DFT results

compound; symmetry; method; energy width ΔE of the hyperbolic window [eV]; average interband contribution to Im(ε) in the 800–2500 nm range
Sc2FePd; P4/mmm; r2SCAN; 0.00; 25
Pt3Sn4; R-3m; r2SCAN; 0.00; 30
MgNiIr; Imma; r2SCAN; 0.00; 57
Sc3TaRh12; P4/mmm; r2SCAN; 0.00; 57
ScZrPd2; P4/mmm; r2SCAN; 0.00; 22
Ni4Cu2Zn3; C2/m; r2SCAN; 0.00; 33
BaAu2GaSn; P4/nmm; r2SCAN; 0.00; 36
LaNiRhGaP; P4/nmm; r2SCAN; 0.00; 25
CaHf2N3; Immm; r2SCAN; 0.00; 6.1
La4AuZn3; P4/mmm; r2SCAN; 0.00; 35
FeSb2; I4/mcm; r2SCAN; 0.00; 52
Y5TeSe5; C2/m; r²SCAN+rVV10; 0.00; 8.4